DFT results

When TeSe3O (P1) is calculated with DD-r2SCANH with spin-orbit coupling, the calculated band-gap energy is 1.8 eV. When orthorhombic ordered In0.5GaAl0.5O3 (Pna21, no. 33) is calculated with DFT-HSE06, the calculated band-gap energy is 4.2 eV. When monoclinic ordered Cd0.5Zn0.5Te (C2/m, no. 12) is calculated with DFT-HSE06, the calculated band-gap energy is 0.1 eV. When triclinic Bi3Ta12WO36 (P1, no. 1) is calculated with DFT-HSE06, the calculated band-gap energy is 2.1 eV.